Q: What does r²SCAN ΔSCF give for a Ru atom occupying a Cd lattice site (RuCd) in zinc-blende cadmium telluride (charge +2, atom: Te with 1 Ru at 2.55 Å and 3 Cd at 2.98 Å, 2.6 Å from the defect) (remark: such values missed their lab check, which had only other elements; less sure, as charge may have moved towards the hole)?
A: The Te 3d XPS chemical shift relative to the defect-free host is 0.87 eV and the final-state term of the Te 3d CLS (referenced to the defect-free bulk) is -0.28 eV.